Computed values

| compound | method | remark | result |
|---|---|---|---|
| dissociation of MoO(N(CH3)2)* into Mo(N(CH3)2)* and O* on the Mo(111) surface | rev-vdW-DF2 | - | d_TS(Mo-O), breaking bond 2.96 angstrom; ν‡ (magnitude of the imaginary frequency, fixed slab) 96 cm^-1; net QTAIM charge on the adsorbate in the transition state -1.26 e; zero-point energy correction to the forward activation energy -0.02 eV |
| dissociation of Mo(H2O)(NH2)* into Mo(NH2)* and H2O* on Mo/N-terminated β-Mo2N(001) | rev-vdW-DF2 | the saddle is mainly another motion than the bond's breaking | d_TS(Mo-O), breaking bond 2.56 angstrom; ν‡ (magnitude of the imaginary frequency, fixed slab) 123 cm^-1; net QTAIM charge on the adsorbate in the transition state -0.08 e; zero-point energy correction to the forward activation energy -0.04 eV |
| the reaction MoO* → Mo* + O* on Si-terminated tetragonal MoSi2(112) | rev-vdW-DF2 | the saddle has no imaginary mode on a rigid slab; a much lower path may exist | d_TS(Mo-O), breaking bond 2.21 angstrom; net QTAIM charge on the adsorbate in the transition state -1.16 e; zero-point energy correction to the forward activation energy -0.02 eV |
| the reaction MoO2Br2* → MoOBr2* + O* on Si-terminated Mo3Si(110) | rev-vdW-DF2 | it probably has a faster way to split | d_TS(Mo-O), breaking bond 2.70 angstrom; ν‡ (magnitude of the imaginary frequency, fixed slab) 214 cm^-1; net QTAIM charge on the adsorbate in the transition state -2.85 e; zero-point energy correction to the forward activation energy -0.03 eV |